bare W(110), surface W atom (bonded to 10 W, and to S of the adsorbate; level with the adsorbate-free surface's top heavy atom; one of 4 alike) beside reacted COS (split into CO (on W) and S (on W)), coverage 0.88 per nm² by PBEsol ΔSCF on r²SCAN+rVV10 geometries (remark: its lab check passed, but had no case like this; other products may be lower) → W 4f7/2 BE (vs. E_F, one-point calibration to experiment) 31.28 eV, W 4f7/2 relative binding energy (substrate line set to zero) -0.11 eV